DFT results

substitutional B on the C site with added H near the SiO2/4H-SiC{0001} interface, 6.4 Å into the 4H-SiC from interface 1, the Si face, (0001), of 4H-SiC against SiO2
functional: TASK
remark: one site in one model; one charge is only metastable; the same calculation in HSE06 missed its lab check
0/-1 CTL referenced to the 4H-SiC VBM: 3.32 eV

3C-SiC in No. 216, Cu substituting for Si, 3C polytype, charge 0, spin 3/2, about Td symmetry, nucleus: Cu with 4 C at 2.01 Å, part of the defect and with the most spin
functional: PBEsol on HSE06 geometries
remark: not checked against measurements
CQ(⁶³Cu): 0.00 MHz